Cu(CH3C(CH2)CH3) adsorbed on Al/Cu-terminated η2-CuAl(001) (axes b < c < a) by rev-vdW-DF2 -> minimum adsorbate–surface Cu–Al distance 2.45 Å, shortest Cu(adsorbate)–Cu(surface) bond length 2.48 Å, d_max(Cu-C) within the adsorbate 2.16 Å, d_max(C-C) within the adsorbate 1.51 Å
CuI adsorbed on Al-terminated θ-CuAl2(001) precovered with 15.7 Al per nm², 1.46 nm² cell by rev-vdW-DF2 (remark: the surface itself rearranges; it may split as it lands) -> minimum adsorbate–surface Cu–Al distance 2.44 Å, minimum adsorbate–surface I–Al distance 2.68 Å, d_Cu–I of the adsorbed species 2.81 Å